At the HSE06 on r²SCAN geometries level, an O atom (bonded to 1 In and 2 Zn; 3.51 Å from the defect) at an O vacancy (charge +2; the missing O was bonded to 2 In and 1 Zn; nearest metals Zn at 2.4 Å, Zn at 2.8 Å, In at 2.9 Å, Ga at 3.9 Å and Zn at 4.0 Å) in a-InGaZnO4 (low density, 4.75 g/cc) (remark: such values missed their lab check; a learned potential made the glass; includes a lasting rearrangement of the glass) shows a quadrupole coupling C_Q of ¹⁷O of 4.97 MHz.